Calculated properties

crystal, space group, theory, result, experimental value
rhombohedral SnHfO3, "R-3, No. 148", HSE06 hybrid DFT, theoretical Eg^dir 4.11 eV, -
rhombohedral W2Pb3O9, "R-3c, No. 167", r²SCANh, theoretical Eg^dir 4.41 eV; density ρ 9.33 g cm⁻³, -
diamond cubic Si, Fd-3m, HSE06 hybrid DFT, theoretical Eg^dir 3.31 eV; density ρ 2.32 g cm⁻³; ΔE vs. competing phases 0 meV atom⁻¹, "smallest direct gap = 3.45 eV (low temperature), density = 2.33 g/cm³ (bulk)"
orthorhombic InCs3As2, "Pbca, No. 61", HSE06 hybrid DFT, theoretical Eg^dir 1.28 eV, -
tetragonal Hg2Cu2AsI3, "P-4m2, No. 115", HSE06 hybrid DFT, theoretical Eg^dir 0.90 eV; theoretical band gap including spin-orbit coupling 0.74 eV, -
BaCdTe2, P21/c, HSE06 hybrid DFT, theoretical Eg^dir 2.26 eV; density ρ 5.20 g cm⁻³; ΔE vs. competing phases 66 meV atom⁻¹, -
monoclinic RhSiSe, "P21/c, No. 14", HSE06 hybrid DFT, theoretical Eg^dir 1.24 eV, -
monoclinic Sn2CdI6, "C2/m, No. 12", HSE06 hybrid DFT, theoretical Eg^dir 2.71 eV, -